Relaxed structures from a DFT study of amorphous Ti45Si30N25; melt-quenched

They can include metastable forms, forms that only their symmetry keeps from distorting, and reference structures, such as a clean host or a free molecule. Many lattices were held, and may come from another functional. Learned potentials proposed many of the starting structures, and made any amorphous part.

A cell of the glass (35 N, 42 Si and 63 Ti atoms), relaxed in PBEsol with its volume free:
140
Lattice="12.21 0 0 0 12.21 0 0 0 12.21" pbc="T T T"
Ti 7.904 4.345 0.054
N 10.642 0.261 0.239
Ti 11.503 4.906 0.33
N 4.02 1.32 0.374
N 8.698 2.333 0.399
N 7.948 8.258 0.622
Ti 5.657 0.181 0.775
N 0.947 5.9 0.785
Ti 2.275 7.394 0.795
Si 4.747 8.312 0.795
Ti 0.41 0.488 0.91
Ti 4.747 3.076 0.948
Ti 8.724 0.161 0.974
Si 7.086 2.19 1.137
N 0.859 8.871 1.088
Ti 11.763 7.342 1.413
Ti 6.942 9.9 1.372
Ti 11.163 10.077 1.39
N 9.158 10.289 1.497
Si 2.1 2.981 1.701
Ti 6.798 6.836 1.732
Si 4.256 10.479 1.738
N 2.062 12.005 1.683
Si 9.09 5.557 1.944
Si 11.827 2.882 2.06
Si 4.14 5.881 2.238
Ti 1.7 10.214 2.312
N 7.124 11.798 2.255
Ti 9.295 2.92 2.414
Ti 9.123 8.291 2.371
N 12 11.442 2.502
Ti 3.272 0.943 2.576
Ti 1.252 5.145 2.58
Ti 6.816 4.042 2.787
N 9.359 0.86 2.853
N 11.063 8.673 2.881
Si 11.018 4.926 3.238
Si 5.426 1.908 3.289
Ti 4.355 8.312 3.338
Ti 8.822 11.07 3.326
Si 3.947 3.777 3.452
Si 1.834 7.416 3.453
Ti 11.144 0.646 3.567
Ti 5.739 11.487 3.612
Si 6.916 8.97 3.739
Ti 7.709 1.25 3.842
N 6.767 5.562 3.943
Ti 11.807 10.164 4.133
Si 3.418 10.562 4.2
N 2.529 1.376 4.337
Ti 1.141 2.66 4.265
N 8.075 3.163 4.313
N 1.616 10.436 4.341
Ti 11.286 7.433 4.432
Ti 8.732 5.081 4.538
N 10.326 11.338 4.718
Ti 3.362 5.925 4.908
Si 8.821 7.75 5.022
Si 0.656 5.501 5.065
Ti 6.415 6.915 5.23
N 4.533 7.57 5.224
N 12.189 1.396 5.268
Ti 1.538 12.203 5.303
Ti 6.106 4.092 5.358
Si 7.371 10.866 5.407
Ti 1.815 8.789 5.616
Ti 3.873 2.236 5.671
N 11.782 8.909 5.742
Ti 5.098 9.498 5.785
Ti 9.747 9.949 6.139
N 6.004 2.286 6.207
Si 3.873 11.868 6.166
Ti 10.886 0.32 6.266
Ti 8.099 2.49 6.32
Si 1.895 3.994 6.366
Si 10.258 5.86 6.4
Ti 6.051 0.453 6.818
Si 7.456 8.738 6.809
Si 8.515 0.043 6.968
Si 4.061 4.61 7.038
N 3.351 9.254 6.996
Si 0.034 10.329 7.001
Si 10.344 3.413 7.129
Si 1.796 6.542 7.131
Ti 0.767 1.974 7.242
Ti 4.148 7.413 7.207
Si 8.116 4.84 7.258
Ti 11.684 7.739 7.419
Si 6.02 5.776 7.538
N 6.211 9.74 7.661
Si 2.064 11.894 7.84
Ti 0.026 4.842 7.91
Ti 5.745 3.052 8.147
Si 3.225 2.049 8.217
Ti 4.509 10.365 8.204
Ti 1.936 8.959 8.474
Si 11.834 0.112 8.55
N 2.904 6.984 8.669
Si 10.344 9.814 8.7
Ti 7.705 10.46 8.805
Si 7.272 1.043 8.953
Ti 9.82 5.765 9.042
N 11.694 6.37 9.128
Si 9.61 0.588 9.191
Si 4.811 0.479 9.31
Si 11.689 2.776 9.398
Ti 8.534 3.307 9.392
Si 1.795 3.687 9.44
Si 8.698 8.054 9.499
Ti 4.108 5.39 9.602
Ti 1.396 6.389 9.795
N 10.071 2.19 9.924
Ti 7.031 5.771 9.895
Si 2.926 10.827 9.961
Ti 1.394 0.907 10.052
N 5.338 7.005 10.121
Ti 11.32 7.939 10.373
N 1.164 8.249 10.357
Ti 3.698 8.081 10.497
N 8.916 4.936 10.574
Si 5.94 3.494 10.663
Ti 3.717 2.274 10.78
Ti 11.2 11.503 10.86
Ti 6.586 8.155 11.187
Si 7.187 11.262 11.18
N 2.97 6.425 11.251
N 4.271 4.122 11.416
Si 4.989 10.321 11.434
N 0.905 11.756 11.436
Ti 0.97 9.713 11.537
N 11.134 9.656 11.577
Si 0.75 2.826 11.706
Ti 9.1 9.543 11.756
Ti 10.464 2.115 11.915
N 6.975 6.178 11.944
N 10.986 6.683 11.874
Ti 9.023 6.771 11.859
Ti 5.001 5.916 11.989
Ti 2.392 4.716 12.078
Ti 2.969 11.927 12.17

A cell of the glass (35 N, 42 Si and 63 Ti atoms), relaxed in PBEsol with its volume free:
140
Lattice="12.2078 0 0 0 12.2078 0 0 0 12.2078" pbc="T T T"
Ti 7.908 4.347 0.056
N 10.661 0.252 0.251
Ti 11.508 4.907 0.315
N 4.02 1.345 0.395
N 8.705 2.337 0.404
N 7.949 8.274 0.596
Ti 5.662 0.196 0.775
N 0.945 5.9 0.781
Ti 2.283 7.387 0.796
Si 4.756 8.333 0.775
Ti 0.44 0.495 0.91
Ti 8.735 0.173 0.975
Ti 4.752 3.094 0.962
N 0.864 8.867 1.093
Si 7.089 2.207 1.15
Ti 11.764 7.348 1.41
Ti 6.938 9.915 1.363
Ti 11.158 10.104 1.384
N 9.155 10.298 1.483
Si 2.078 2.959 1.67
Ti 6.8 6.863 1.687
Si 4.257 10.488 1.736
N 2.088 11.986 1.667
Si 9.067 5.569 1.957
Si 11.822 2.898 2.06
Si 4.166 5.846 2.235
N 7.122 11.806 2.247
Ti 1.698 10.215 2.311
Ti 9.292 2.928 2.417
Ti 9.109 8.312 2.354
N 12.029 11.446 2.508
Ti 3.281 0.95 2.553
Ti 1.243 5.122 2.568
N 9.361 0.873 2.847
Ti 6.817 4.075 2.793
N 11.049 8.689 2.871
Si 11.013 4.942 3.241
Si 5.42 1.938 3.306
Ti 4.37 8.283 3.328
Ti 8.822 11.086 3.313
Si 3.877 3.755 3.444
Si 1.858 7.393 3.425
Ti 11.151 0.649 3.553
Ti 5.739 11.496 3.612
Si 6.915 8.972 3.742
Ti 7.701 1.257 3.821
N 6.739 5.537 4.028
Ti 11.809 10.162 4.134
Ti 1.15 2.649 4.24
Si 3.421 10.528 4.199
N 2.531 1.367 4.316
N 8.078 3.153 4.322
Ti 11.222 7.452 4.42
N 1.629 10.401 4.354
Ti 8.72 5.069 4.557
N 10.327 11.338 4.705
Ti 3.379 5.91 4.899
Si 8.781 7.776 5.046
Si 0.706 5.664 5.063
N 12.19 1.399 5.247
N 4.542 7.553 5.219
Ti 6.416 6.906 5.305
Ti 1.543 12.195 5.278
Ti 6.096 4.027 5.368
Si 7.391 10.889 5.388
Ti 1.8 8.709 5.608
Ti 3.887 2.198 5.677
N 11.78 8.898 5.737
Ti 5.111 9.503 5.784
Ti 9.753 9.955 6.134
Si 3.864 11.862 6.149
Ti 10.905 0.314 6.248
N 6.016 2.204 6.248
Ti 8.078 2.454 6.328
Si 1.854 4.013 6.323
Si 10.255 5.846 6.399
Ti 6.061 0.317 6.949
Si 7.424 8.81 6.878
Si 8.557 0.043 7.001
Si 4.03 4.559 7.031
N 3.347 9.224 6.974
Si 0.038 10.314 6.992
Si 10.334 3.414 7.127
Ti 0.77 1.973 7.222
Si 1.813 6.504 7.166
Ti 4.155 7.388 7.211
Si 8.106 4.827 7.266
Ti 11.7 7.698 7.392
N 6.278 10.17 7.527
Si 5.982 5.693 7.554
Si 2.05 11.863 7.823
Ti 0.02 4.823 7.934
Si 3.207 2.072 8.209
Ti 5.721 2.995 8.156
Ti 4.472 10.355 8.173
Si 11.826 0.116 8.547
Ti 1.934 8.935 8.458
N 2.917 6.963 8.683
Si 10.366 9.814 8.703
Ti 7.765 10.51 8.824
Ti 9.803 5.769 9.036
Si 7.237 1.013 9.061
N 11.681 6.357 9.135
Si 9.605 0.582 9.211
Si 4.644 0.446 9.372
Si 11.696 2.74 9.393
Ti 8.523 3.289 9.407
Si 1.794 3.689 9.444
Si 8.676 8.063 9.465
Ti 4.108 5.373 9.602
Ti 1.389 6.381 9.803
N 10.073 2.184 9.929
Ti 7.024 5.76 9.893
Ti 1.415 0.894 10.03
Si 2.906 10.771 9.962
N 5.342 7.005 10.093
N 1.149 8.243 10.349
Ti 11.315 7.937 10.366
Ti 3.705 8.071 10.477
N 8.919 4.929 10.572
Si 5.944 3.478 10.669
Ti 3.681 2.306 10.805
Ti 11.222 11.503 10.86
Ti 6.586 8.169 11.153
Si 7.194 11.3 11.182
N 2.972 6.427 11.25
N 4.285 4.136 11.421
Si 5.003 10.332 11.412
N 0.93 11.749 11.43
Ti 0.974 9.7 11.536
N 11.137 9.652 11.577
Si 0.762 2.823 11.683
Ti 9.1 9.557 11.734
Ti 9.018 6.773 11.843
Ti 10.474 2.108 11.922
N 6.974 6.179 11.926
N 10.976 6.694 11.883
Ti 4.997 5.93 11.983
Ti 2.397 4.717 12.077
Ti 2.992 11.939 12.139

A cell of the glass (35 N, 42 Si and 63 Ti atoms), relaxed in PBEsol with its volume free:
140
Lattice="12.1887 0 0 0 12.1887 0 0 0 12.1887" pbc="T T T"
Ti 12.073 1.45 0.04
Si 0.923 7.344 0.024
N 3.241 4.76 0.106
Si 7.376 8.171 0.249
Si 3.632 11.601 0.168
N 0.036 11.697 0.329
Si 9.71 9.116 0.373
Ti 5.032 9.311 0.378
N 7.947 3.414 0.51
Ti 1.295 4.966 0.609
Ti 7.501 10.872 0.58
Ti 12.182 9.714 0.711
Ti 10.235 11.762 0.829
N 6.605 0.459 0.92
Ti 9.929 3.623 0.942
Ti 7.825 5.609 0.949
N 10.379 1.643 0.999
N 11.54 4.765 1.024
Si 5.493 6.737 1.051
Ti 10.732 6.718 1.18
Ti 8.418 1.369 1.444
Ti 5.13 1.348 1.634
N 0.901 1.902 1.554
Si 6.594 3.435 1.739
Ti 1.504 12.162 1.757
N 5.875 10.233 1.913
Ti 3.583 5.338 2.021
Si 3.662 8.025 2.065
N 8.717 11.582 2.221
Si 8.722 7.461 2.422
N 1.683 4.951 2.632
Si 1.75 9.749 2.582
Ti 11.423 1.715 2.778
Ti 1.918 2.87 2.832
Ti 1.427 7.065 2.829
Ti 6.466 8.448 2.837
Ti 9.437 9.794 2.923
Ti 4.123 10.648 2.903
Ti 11.837 4.7 2.984
Ti 6.942 11.299 3.141
Si 11.626 11.301 3.153
Si 9.131 5.307 3.323
Ti 6.168 5.471 3.317
Si 11.742 8.7 3.302
Si 3.247 0.907 3.379
Si 7.096 1.871 3.528
Si 9.317 2.939 3.455
N 4.257 5.053 3.828
Ti 9.229 0.361 4.006
N 7.472 9.652 4.129
Ti 4.868 3.133 4.239
Si 5.312 0.481 4.368
N 6.338 7.067 4.42
Ti 2.348 5.049 4.583
N 2.162 7.049 4.706
Si 0.323 2.906 4.763
Ti 4.257 6.915 4.759
Ti 9.976 7.315 4.825
Ti 1.32 12.101 4.833
N 6.436 4.245 4.969
Ti 1.895 8.993 5.081
Si 12.046 5.824 5.306
Si 8.646 10.329 5.349
Si 2.504 2.391 5.414
Si 11.234 0.759 5.486
Ti 11.182 10.2 5.477
Si 3.727 11.422 5.488
Ti 10.343 3.922 5.619
Ti 7.638 5.724 5.613
Si 7.284 0.124 5.749
Ti 6.81 8.496 5.682
Si 4.378 9.237 5.679
Ti 7.668 2.792 5.812
N 0.872 10.48 5.865
N 4.03 2.995 6.091
N 8.591 7.482 6.19
N 3.791 5.768 6.414
Si 11.952 7.909 6.434
N 8.762 4.389 6.569
Ti 5.395 4.424 6.679
Ti 1.999 6.722 6.812
Ti 5.1 1.328 6.948
N 9.655 10.15 6.903
Si 2.583 0.502 7.02
Si 9.924 1.982 7.152
Ti 0.536 2.155 7.222
Si 0.257 4.709 7.334
N 6.57 5.863 7.34
N 6.452 11.81 7.306
N 6.448 2.822 7.465
Ti 2.902 4.113 7.535
Si 2.848 8.99 7.63
Ti 4.932 7.18 7.733
Ti 0.879 10.914 7.73
N 6.446 8.682 7.778
Ti 10.294 11.783 7.818
Ti 7.877 10.33 7.87
Ti 5.156 10.304 7.971
Ti 7.884 7.173 8.052
Ti 7.601 1.159 8.188
Ti 7.716 4.334 8.159
Ti 10.372 8.837 8.255
Si 12.038 6.741 8.616
N 1.822 3.044 8.775
N 8.704 11.887 9.009
Si 2.638 6.344 9.241
Si 12.029 0.553 9.255
Ti 2.561 1.297 9.334
N 8.596 8.792 9.282
Si 2.979 10.804 9.26
Ti 5.697 2.865 9.375
Si 4.74 5.194 9.448
N 8.491 5.642 9.382
Si 5.027 0.477 9.468
N 7.747 2.509 9.803
Ti 0.093 2.977 9.845
Ti 1.349 8.592 9.874
Si 4.038 8.721 9.943
Ti 6.615 8.697 9.913
Si 11.557 10.343 9.877
Ti 9.503 1.41 10.165
Ti 8.97 10.556 10.407
Ti 2.693 3.995 10.495
N 0.944 1.244 10.56
N 10.388 3.306 10.735
Ti 8.902 7.101 10.679
Si 5.954 10.898 10.655
Ti 8.536 4.147 10.793
Si 11.284 7.881 10.774
Si 6.355 6.318 10.928
N 0.847 4.297 11.001
Ti 1.343 11.488 11.055
Ti 6.948 1.103 11.245
Ti 11.233 5.142 11.202
Si 4.236 1.856 11.362
N 8.769 0.183 11.638
Ti 3.441 6.798 11.661
Ti 5.146 4.296 11.983
N 9.475 5.602 12.066
Si 2.493 9.349 12.139

A cell of the glass (35 N, 42 Si and 63 Ti atoms), relaxed in PBEsol with its volume free:
140
Lattice="12.2589 0 0 0 12.2589 0 0 0 12.2589" pbc="T T T"
Si 5.618 10.717 0.005
Ti 4.089 2.63 0.12
Ti 6.566 4.071 0.179
Si 10.284 7.551 0.304
Si 0.649 7.457 0.386
Ti 0.306 0.097 0.466
Si 9.094 9.627 0.541
Ti 7.551 7.171 0.553
N 11.312 1.733 0.705
N 4.624 4.353 0.859
Ti 11.692 9.802 0.967
Ti 0.637 3.068 1.285
Ti 5.741 0.823 1.415
Si 2.024 10.426 1.412
Ti 10.127 3.147 1.463
N 11.523 4.645 1.744
Si 5.615 8.617 1.704
Ti 5.055 6.025 1.823
Si 8.688 0.552 1.911
Ti 2.776 0.74 1.871
Ti 3.07 8 1.901
N 11.32 11.427 1.915
Ti 7.216 10.635 2.02
N 0.948 1.205 2.074
Si 7.792 2.69 2.122
N 4.251 2.081 2.19
Si 7.56 5.257 2.339
Ti 1.04 5.777 2.318
Ti 10.019 5.897 2.251
N 2.989 6.076 2.266
Ti 3.193 4.043 2.455
Ti 4.366 10.675 2.509
Ti 11.258 0.988 2.641
Ti 5.652 3.358 2.87
Si 10.632 8.272 2.937
Si 0.783 8.429 2.94
Ti 9.791 10.73 2.945
N 1.299 3.867 3.041
N 5.879 11.908 3.195
Ti 7.579 7.874 3.3
N 10.307 2.609 3.514
N 4.68 4.89 3.612
N 7.991 9.779 3.637
Ti 1.426 2.024 3.83
Ti 11.638 4.089 3.805
Ti 4.397 1.046 3.998
Ti 7.173 1.01 4.016
N 10.151 5.326 4.109
Si 5.031 8.217 4.082
Si 2.436 11.625 4.056
Ti 8.781 3.955 4.248
Ti 3.337 6.166 4.318
Si 2.714 9.106 4.356
N 5.724 2.413 4.647
Ti 6.34 10.523 4.684
Si 0.765 6.756 4.838
Si 0.273 12.188 4.819
N 8.523 7.238 4.866
Ti 9.034 9.079 5.228
Ti 10.596 1.793 5.343
Ti 11.914 9.245 5.259
Ti 5.464 4.344 5.396
Si 10.255 11.457 5.376
Ti 10.45 6.643 5.542
N 7.34 4.686 5.646
Si 2.834 3.427 5.657
Si 4.104 11.559 5.908
Si 8.128 2.112 6.048
Si 0.497 2.98 5.977
Si 7.908 11.89 6.178
Ti 7.422 6.522 6.306
Si 4.823 6.875 6.262
Ti 5.562 1.717 6.543
Ti 2.126 0.964 6.569
N 10.428 8.584 6.601
Si 10.742 4.079 6.733
Ti 2.216 8.053 6.795
N 0.893 9.623 6.833
Ti 1.146 5.335 7.038
Si 7.329 9.257 7
Ti 4.828 9.374 6.967
Ti 12.107 11.364 7.102
N 5.264 3.53 7.252
Ti 7.226 4.012 7.585
Ti 9.545 10.396 7.662
Ti 2.276 10.707 7.861
Si 9.373 2.402 7.966
Si 2.033 3.088 7.976
Ti 3.994 4.926 7.967
Si 11.236 6.058 8.037
Ti 11.828 8.664 8.039
N 1.006 0.306 8.144
N 2.411 6.406 8.12
Ti 11.928 1.967 8.21
N 8.026 5.8 8.15
Ti 9.172 7.493 8.16
N 3.341 9.126 8.17
Si 4.457 12.205 8.184
Ti 6.878 11.287 8.433
Si 7.091 1.512 8.601
N 11.253 10.513 8.671
Ti 3.826 7.49 9.146
Ti 9.497 4.647 9.221
Si 6.324 8.75 9.198
N 5.02 5.807 9.307
N 8.723 10.993 9.398
Si 0.05 4.253 9.479
Ti 2.416 0.705 9.743
N 10.96 0.965 9.746
Ti 1.101 6.588 9.753
N 2.025 10.899 9.836
Ti 9.088 0.582 9.943
Ti 6.845 6.022 9.927
Ti 0.061 11.782 9.861
Si 3.165 3.453 9.987
N 12.209 8.316 9.993
Ti 4.101 10.341 9.982
Si 7.191 3.369 10.09
Si 10.835 7.058 10.226
Ti 10.537 9.709 10.394
N 3.793 1.923 10.487
Si 8.468 7.944 10.599
Ti 5.444 0.811 10.661
N 3.423 8.766 10.94
Ti 7.626 10.246 10.855
Ti 1.397 9.401 10.958
N 0.963 1.016 11.061
Ti 11.615 2.22 11.075
Ti 4.343 5.361 11.159
Si 8.942 2.744 11.46
N 11.952 10.698 11.481
Si 1.721 4.517 11.618
Si 2.779 7.219 11.603
Ti 5.207 8.061 11.56
Si 9.046 5.235 11.839
N 6.016 6.202 11.923
N 5.925 2.159 12.001
Ti 11.583 5.279 12.032
Si 7.74 0.113 12.092
Si 3.605 11.805 12.204
